First-principles data

- orthorhombic In₃B₃N₄As₂ (Amm2), with the lattice vectors of Ga₃B₃N₄As₂: rev-vdW-DF2 index of refraction at 193 nm 1.716, Im(ñ) at 193 nm 2.095
- triclinic C₁₂H₁₀Cl₂HgN₂O₄ (P1̄), at 2 gigapascals: vdW-DF-cx calculated minimum vertical band gap 1.833 eV
- orthorhombic SnO (Pmn2₁): HSE06+D3(BJ) (remark: doubtful) hole effective mass (harmonic mean over directions) 0.663 m_0
- monoclinic C₈H₆Te₂ (P2₁/c), at 0.5 gigapascals: PBE0-1/3 calculated minimum vertical band gap 3.886 eV
- hexagonal Ti₄PbSiN₂ (P6̄m2): PET-OMat-S (machine-learned potential) VRH shear modulus G 72.46 GPa, polycrystalline Young's modulus (Hill) 186.8 GPa, elastic constant C11 227.2 GPa, elastic constant C12 89.63 GPa, elastic constant C13 111.4 GPa, elastic constant C33 256.3 GPa
- orthorhombic SrPdNiAl₅ (Imm2): r2SCAN bulk modulus K 83 GPa
- rhombohedral SrMg₂Sb₂O₈ (R3̄), ε_biax = +2.25% in the (0001) plane: SCAN+rVV10 calculated minimum vertical band gap 2.484 eV
- hexagonal Ca₃Ta₂O₃Se₄ (P6₃), with the lattice vectors of Ca₃Ta₂O₃S₄: PBEsol ⟨dNN⟩ 2.253 Å, mean first-shell distance at the Se site 2.603 Å